First-principles data

* α-PbF2 in Pnma, (010) surface, 9.6 Å film: DFT (PBEsol) electron affinity χ 2.0 eV
* Sr2ZrTiO6 in I4/m, (100) surface, 5.6 Å film: DFT (PBEsol) electron affinity χ 1.8 eV
* chalcopyrite silver aluminum sulfide (110) surface, 9.9 Å slab: PW91 electron affinity χ 4.1 eV
* Hf$_3$S$_3$Se$_2$Te, two-dimensional crystal: DFT (PBE) electron affinity χ 4.8 eV
* wurtzite aluminum phosphide (10-10) surface in P6$_3$mc, 6.6 Å slab: HSE06@PBE electron affinity χ 3.6 eV
* GeSe$_2$Sn in Pmc2$_1$, two-dimensional crystal, 1-layer-thick film: rev-vdW-DF2 (remark: doubtful) electron affinity χ 3.4 eV
* rutile GeO2 in P42/mnm, (110) surface, 6.3 Å film: HSE06@PBE electron affinity χ 6.1 eV
* CdHgSTe (11-20) surface in R3m, 4.4 Å slab: hybrid DFT (HSE06) electron affinity χ 3.5 eV
* wurtzite MgSe in P63mc, (10-10) surface, 14.6 Å film: DFT (PBEsol) electron affinity χ 3.7 eV
* tetragonal SiS2 in I-42d, (110) surface, 9.5 Å film: DFT (PBE) electron affinity χ 4.3 eV
* CdN$_2$Si (11-20) surface in R3m, 6.3 Å slab: DFT (PBE) electron affinity χ 4.5 eV
* LiMgN, (101) film, about 12 Å thick: hybrid DFT (HSE06) electron affinity χ 1.7 eV
* MgSSeZn (11-20) surface in R3m, 4.0 Å slab: DFT (PBE) electron affinity χ 3.3 eV
* GaSbSe$_2$Te in C2/m, two-dimensional crystal, 2 layers thick: r2SCAN+rVV10 electron affinity χ 4.8 eV
* HfTiO$_4$ (hafnium titanate) in I-4m2, (100) surface plane, 3.9 Å slab: DFT (PBE) electron affinity χ 3.6 eV
* 2H-silicon (0001) surface, H-capped slab of thickness 15.9 Å: DFT (PBEsol) electron affinity χ 3.9 eV
* SiSe2 in I-42d, (110) surface, 12.1 Å film: PBE0@PBE electron affinity χ 3.6 eV
* Al$_2$PSb (11-20) surface in P3m1, 4.1 Å slab: HSEsol electron affinity χ 3.6 eV
* Al4SiO8 in C2/m, (001) surface, 7.4 Å film: RPBE electron affinity χ 3.9 eV
* Al$_2$AsGa$_2$P$_3$ (010) surface in Cm, 9.8 Å slab: RPBE electron affinity χ 3.8 eV
* Ta$_2$O$_5$ (tantalum pentoxide) in Cmmm, (010) surface plane, 19.7 Å slab: PBE0@PBE electron affinity χ 3.8 eV [expt.: Ta2O5 (phase not stated): electron affinity 3.2 eV]
* theta-alumina (100) surface, 11.6 Å slab: DFT (PBE) electron affinity χ 2.6 eV [expt.: Al2O3 (phase not stated): electron affinity 1 eV]
* InS in R3m, sheet, 4 layers: r2SCAN+D4 (remark: doubtful) electron affinity χ 4.8 eV
* InO$_3$Sc (100) surface in C2/m, 11.5 Å slab: DFT (LDA) electron affinity χ 4.6 eV
* delta-GaSe in P63mc, sheet, 1 layer: HSE06@PBE electron affinity χ 3.5 eV [expt.: GaSe (phase not stated): electron affinity 3.35 eV]
* CdHgTe$_2$ (11-20) surface in P3m1, 11.5 Å slab: PBE+D3 electron affinity χ 4.1 eV
* Lu$_2$N$_3$Y (010) surface in Immm, 9.6 Å slab: DFT (PBE) electron affinity χ 3.0 eV
* Al$_3$AsP$_2$ (100) surface in Imm2, 5.8 Å slab: HSE06@PBE electron affinity χ 4.9 eV
* rhombohedral Bi in R-3m, (11-20) surface, 6.9 Å film: DFT (LDA) electron affinity χ 4.3 eV
* GaInSe$_2$ in P-3m1, two-dimensional crystal, 3 layers thick: HSE06@PBE (remark: doubtful) electron affinity χ 4.4 eV
* rutile TiO2 in P42/mnm, (100) surface, 9.2 Å film: HSEsol electron affinity χ 4.9 eV [expt.: TiO2 (rutile, P42/mnm): electron affinity 4 eV]
* InTe (indium monotelluride) in P-6m2, two-dimensional crystal, 2 layers thick: HSE06+D3(BJ) (remark: doubtful) electron affinity χ 3.8 eV